Simulation summary

Crystal, Symmetry, Case, Theory, Remark, Result
Zn4SnSiO8, #216, -, PET-OMAD-S (machine-learned potential), -, volume 11 Å³ per atom
LaFeF6, Fm-3m, +0.8% biaxial strain in the (110) plane, r2SCAN, -, volume 20 Å³ per atom
Be2PN3, Cmc21, -, r2SCAN+D3(BJ)-ATM, without LO-TO splitting, top optical phonon 1033 cm⁻¹
Mg2SSe, #115, -, HSE06, -, calculated band gap 1.6 eV
Pb5S2Se3, #160, -, PBEsol, -, mean electron mass 0.38 electron masses
ScRh2NiB, #123, "biaxial ε∥ = +3%, (110) plane", HSE06, -, volume 13 Å³ per atom
Cd4MgS5, #160, -, PBEsol, without LO-TO splitting, top optical phonon 364 cm⁻¹
YAuZnIn, #216, -, PBEsol, -, energy of formation -0.6 eV per atom
Nb2W2VC5, #156, -, rSCAN, -, density of states within about 0.2 eV of the Fermi level 0.571 states/eV per atom
GdSeF, #129, -, HSE06, -, calculated band gap 1.5 eV
BaSrCdP2, #36, -, PBEsol, -, energy of formation -1.0 eV per atom
Ba2NiSeO6, #225, -, PET-OMat-S (machine-learned potential), not the ground state, bulk modulus 124 GPa